Simulation summary

Tl$_3$ClBr$_2$ (#187), -1.2% (0001) biaxial strain
functional: PET-MAD-S 1.6 (machine-learned potential)
lowest zone-center optical phonon frequency (negative if imaginary): 26.73 cm-1

Mg$_2$ZnO$_3$ (#164), +2.4% biaxial strain in (0001), no Poisson relaxation
functional: DFT (LDA)
lowest zone-center optical phonon frequency (negative if imaginary): 129.6 cm-1
average high-frequency dielectric constant: 3.718
mean long-wavelength refractive index: 1.928
refractive index difference n$_e$ − n$_o$: -0.034

Al2AsP (R3m), +1% biaxial strain in the (11-20) plane
functional: DFT-PBEsol
lowest zone-center optical phonon frequency (negative if imaginary): 62.19 cm-1
average high-frequency dielectric constant: 8.964
mean long-wavelength refractive index: 2.994

AlIn$_2$GaO$_6$ (#187)
functional: MACE-MPA-0 (machine-learned potential)
lowest zone-center optical phonon frequency (negative if imaginary): 86.29 cm-1